DFT results

crystal; method; net spin moment [μB/atom]
beta-SnSe; rev-vdW-DF2; 0.00